compound	space group	case	functional	remark	result
Ag5Ni3	P2/m	-	AM05	doubtful: it includes the strain energy of another functional's geometry	heat of formation 0.17 eV per atom
SrNbSe3	Pm-3m	-	DFT-HSE06	-	lowest Γ-point phonon frequency excluding acoustic modes (imaginary reported as negative) -44.35 cm-1
CoPd2IrGe8	C2	at 9 GPa	DFT-r2SCAN	-	calculated electronic band gap 0.00 eV
TaW3Te8	P-6m2	-	r2SCAN+rVV10	-	ρ_calc 9.245 g/cm³; avg. NN distance r_NN 2.744 Å; cell length a 3.582 Å; lattice parameter c 28.35 Å; average distance from the Te site to its 3 nearest neighbors 2.744 Å
LiK2F6	P-62m	-	PBEsol+D3(BJ)	-	calculated electronic band gap 0.00 eV
LaSb	Pm-3m	at the lattice parameters of LaAs	rev-vdW-DF2	-	mean density of states in a window of roughly ±0.2 eV centred on E_F 0.904 states/eV per atom; average v_F 3.765 10⁵ m/s
V2Se3	P-31c	-	MS1	-	mean density of states in a window of roughly ±0.4 eV centred on E_F 0.340 states/eV per atom; spin polarization around the Fermi energy 96.66 %; maximum spin magnetic moment on a single atom 2.055 μB
A15 Ta3Sn	-	-	vdW-DF3-opt1	-	mean density of states in a window of roughly ±0.2 eV centred on E_F 1.186 states/eV per atom